PBEsol ΔSCF on r²SCAN+rVV10 geometries run on AlN(10-10), with one NH2 on each top Al and one H on each top N, C atom (in C5H7O2, which has no bond to the surface; bonded to 3 H and C; one of 2 alike) of reacted acetylacetone (enol) (split into C5H7O2 (with no bond to the surface) and H (on N)), coverage 1.08 per nm² (remark: its lab check passed, but had no case like this; other products may be lower) finished: core-level C 1s binding energy (from the vacuum level of the adsorbate-free surface, calibrated to one measured line) = 289.22 eV
PBEsol ΔSCF on r²SCAN+rVV10 geometries run on bare anatase TiO2(101), C atom (bonded to 3 H and Ga; one of 3 alike) of intact adsorbed GaMe3, coverage 0.86 per nm² (remark: its lab check passed, but had no case like this) finished: core-level C 1s binding energy (from the vacuum level of the adsorbate-free surface, calibrated to one measured line) = 288.39 eV
r²SCAN ΔSCF on r²SCAN+rVV10 geometries run on Cl-covered α-cristobalite SiO2(101) (Cl coverage = 4.9 nm⁻²), C atom (in CH3; bonded to 3 H, and to Si of the surface) of reacted AlMe2Cl (split into CH3AlCl2 (with Cl from the slab, on Cl) and CH3 (on Si)), adsorption density 0.61 nm⁻² (remark: its lab check passed, but had no case like this; other products may be lower) finished: core-level C 1s binding energy (from the vacuum level of the adsorbate-free surface, calibrated to one measured line) = 289.69 eV
r²SCAN ΔSCF on r²SCAN+rVV10 geometries run on clean Ru(0001) surface, C atom (bonded to H and C, and to 3 Ru of the surface) of intact adsorbed dicobalt hexacarbonyl tert-butylacetylene, adsorption density 0.63 nm⁻² (remark: its lab check passed, but had no case like this; partly dissociated, with a bond stretched by over 18%) finished: core-level C 1s binding energy (from the Fermi level, calibrated to one measured line) = 283.98 eV